At the r²SCAN level, V2Eu3O3S4 (P63) shows a formation enthalpy of -2.41 eV per atom.

At the r²SCAN level, ZnPt3Y2Si4 (P-4m2) shows a reflectance at a wavelength of 450 nm of 42 %, a reflectance at a wavelength of 550 nm of 40 %, a reflectance at a wavelength of 633 nm of 44 % and a reflectance at a wavelength of 650 nm of 45 %.